{"formula": "ordered In0.5Al0.5N", "sg": "P3m1, no. 156", "xc": "PBEsol", "remark": "doubtful", "mean electronic relative permittivity": 6.379, "long-wavelength refractive index (mean over directions)": 2.526}
{"formula": "Cs2 F6 Mo1 Na1", "sg": "Fm-3m, no. 225", "xc": "PBE", "Poisson's ratio (Hill average)": 0.288, "longitudinal speed of sound in a polycrystal [km/s]": 3.501, "transverse speed of sound in a polycrystal [km/s]": 1.911, "elastic Debye temperature [K]": 241.2}
{"formula": "Ge5 S3 Se5 Sn3", "case": "2D slab", "xc": "PBEsol", "remark": "doubtful", "ionization energy [eV]": 4.84}
{"formula": "N1 Ta1", "sg": "P-6m2, no. 187", "case": "keeping the VN lattice", "xc": "PBE", "density of states within about 0.2 eV of the Fermi level [states/eV per atom]": 0.080}
{"formula": "ordered Ge0.5Sn0.5Se2", "case": "2D slab, +0.8% in-plane biaxial strain", "xc": "PBE", "calculated band gap [eV]": 0.31}
{"formula": "ordered Hf0.5Zr0.5O2", "sg": "Pc, no. 7", "case": "+1% axial strain in the [010] direction", "xc": "AM05", "energy relative to the unstrained cell [meV/atom]": 1.043, "uniaxial stress, positive in tension [GPa]": 3.247}
{"formula": "Ge8Si7C", "sg": "Cm", "xc": "PBE", "density of states within about 0.4 eV of the Fermi level [states/eV per atom]": 0.073}
{"formula": "zinc-blende GaAs", "case": "-1.5% axial strain in the [111] direction", "xc": "PET-OMAD-S (machine-learned potential)", "energy relative to the unstrained cell [meV/atom]": 1.884, "uniaxial stress, positive in tension [GPa]": -1.781}